Simulation summary

ZrSiO₄ (space group I4₁/amd), Y_Zr-La_Zr pair, lowest formation energy configuration for each q by DFT-HSE06 (remark: the supercell may bias an open shell's anisotropy; not checked against measurements) => hydrostatic strain-induced shift in formation energy for charge state q = 0 at ΔV/V = -1.5% 555 meV, hydrostatic strain-induced shift in formation energy for charge state q = 0 at ΔV/V = +1.5% -569 meV, formation enthalpy change of the defect in charge state 0 with -2% equibiaxial strain in the (001) plane 832 meV, E_form(ε = -1%) − E_form(ε = 0), uniaxial σ ∥ [100], q = 0, lowest-energy orientation 192 meV, E_form(ε = +1%) − E_form(ε = 0), uniaxial σ ∥ [100], q = 0, lowest-energy orientation -203 meV
B1 MgO, Rh_Mg defect, lowest formation energy configuration for each q by DFT-HSE06 (remark: not checked against measurements) => formation energy change ΔE_form at the VBM for defect charge +1 and a -1.5% hydrostatic change in cell volume 12 meV, formation energy change ΔE_form at the VBM for defect charge +1 and a +1.5% hydrostatic change in cell volume -9 meV, strain-induced change in formation energy of the defect in charge state +1 with the Fermi level at the valence band maximum, most favourable orientation, (001) biaxial strain of -2% 86 meV, strain-induced change in formation energy of the defect in charge state +1 with the Fermi level at the valence band maximum, most favourable orientation, (001) biaxial strain of +2% 21 meV, strain-induced shift in formation energy for the lowest-energy defect orientation, uniaxial stress along [110], -1% strain, q = +1, E_F = E_VBM 37 meV, strain-induced shift in formation energy for the lowest-energy defect orientation, uniaxial stress along [110], +1% strain, q = +1, E_F = E_VBM 41 meV